{"formula": "hexagonal YZr3N4", "sg": "P6_3/mmc", "xc": "DFT-r2SCAN", "volume [Å³/atom]": 12.6}
{"formula": "hexagonal LaSi2", "sg": "P6/mmm", "case": "(11-20)-oriented surface", "xc": "DFT-r2SCAN", "surface energy [J/m2]": 0.72}
{"formula": "tetragonal BaNiC2", "sg": "I-4m2", "xc": "DFT-PBEsol", "volume [Å³/atom]": 20.2}
{"formula": "monoclinic Cs3CuMoSeS4", "sg": "P2_1/m", "xc": "r2SCAN+rVV10", "density [g/cm³]": 3.70, "cohesive energy [eV/atom]": 3.79}